First-principles data

α-alumina (space group R-3c), complex of an interstitial H atom and Zr at the Al position, charge -1, spin 1/2, about C1 symmetry, nucleus: Al with 6 O at 1.82 to 1.98 Å, 3.63 Å from the atom with the most spin
functional: PBEsol on HSE06 geometries
quadrupole coupling constant CQ(²⁷Al): -3.47 MHz
N↑ − N↓ in the atom's Voronoi cell: 0.004 electrons

aluminum nitride, complex of a N vacancy defect and Sc at the Al position, charge -2, spin 1/2, about C1 symmetry, nucleus: Al with 4 N at 1.86 to 1.90 Å, 5.27 Å from the atom with the most spin
functional: HSE06 hybrid DFT
quadrupole coupling constant CQ(²⁷Al): -2.75 MHz
quadrupolar asymmetry parameter ηQ: 0.78
N↑ − N↓ in the atom's Voronoi cell: 0.010 electrons
local s-channel spin population (PAW-sphere projection): 0.003 electrons
integrated p spin density inside the atomic PAW sphere: 0.004 electrons
d-orbital spin population in the atom's PAW sphere: 0.001 electrons